First-principles data

Crystal & Space group & System & Theory & Remark & Result \\
\hline
rhombohedral Al2 B1 Ga4 P7 & No. 160 & - & r²SCAN & - & calculated largest gap near E$_F$ 0.952 eV; calculated energy gap between occupied and unoccupied states 0.952 eV \\
tetragonal Mn1 Ni2 Zn1 (100) surface & No. 139 & 7.5 Å film & PBEsol & - & average nearest-neighbor distance 2.433 Å; z$_{max}$ − z$_{min}$ of the slab's atomic positions 5.805 Å; shortest interatomic distance 2.368 Å \\
monoclinic Ag1 La1 Se3 Sr1 & No. 11 & - & PBEsol & - & lowest ω$_{opt}$(Γ) (< 0 if imaginary) 28.63 cm-1 \\
cubic Ag7 Sn1 & No. 225 & neutral carbon in an interstitial position, 32-atom cell, Ag-rich & PBEsol & - & formation energy 3.96 eV \\
tetragonal Be2 S1 Se4 Zn3 & No. 119 & - & HSE06 & - & calculated largest gap near E$_F$ 2.993 eV; calculated energy gap between occupied and unoccupied states 2.993 eV \\
monoclinic Ag1 Au1 Ni2 Sn4 (010) surface & No. 12 & 4.1 Å film & LDA & doubtful & DOS within ~0.2 eV of E$_F$ 0.603 states/eV per atom \\
BaSrGe & F-43m & - & PBEsol+D3(BJ) & doubtful: the gap is so narrow that the bands may be crossed or inverted & calculated VBM–CBM gap 0.12 eV \\
La2CoSi & R3m & - & SevenNet-l3i5 (machine-learned potential) & doubtful: it relaxed to a cell whose proportions differ from the given one's by over 8% & elastic tensor component C$_{44}$ 3.32 GPa; ν$_H$ 0.459; longitudinal wave velocity of the polycrystalline aggregate 2.889 km s⁻¹; transverse elastic wave velocity in the polycrystal 0.796 km s⁻¹; elastic-constant Debye temperature T$_D$ 91.28 K \\
orthorhombic SeS (selenium monosulfide) & No. 19 & arsenic substituting for sulfur (site 2 of 2), 1 in 16 & r2SCAN+D3(BJ) & - & a-axis lattice constant 6.783 Å; b-axis length 7.382 Å; lattice parameter c 8.467 Å; average bond length at the dopant site (2 nearest neighbors) 2.420 Å; per-atom volume change ΔV/V$_0$ 0.214 % \\
orthorhombic Mg1 Ru6 V5 & No. 71 & - & MACE-MPA-0 (machine-learned potential) & - & Hill shear modulus 98.45 GPa; Hill-averaged Young's modulus 258.4 GPa; ν$_H$ 0.313; longitudinal wave velocity of the polycrystalline aggregate 6.355 km s⁻¹; transverse elastic wave velocity in the polycrystal 3.318 km s⁻¹; elastic-constant Debye temperature T$_D$ 461.9 K \\
tetragonal Al1 Co2 Sb1 Ta2 & No. 122 & neutral aluminum vacancy defect, 24-atom cell, from the pure elements & MACE-MPA-0 (machine-learned potential) & - & formation energy 3.49 eV \\
orthorhombic Au2 In1 Sn1 (100) surface & No. 59 & 6.4 Å film & HSE06 & doubtful: it includes the strain energy of another functional's geometry & surface formation energy 0.75 J/m^2 \\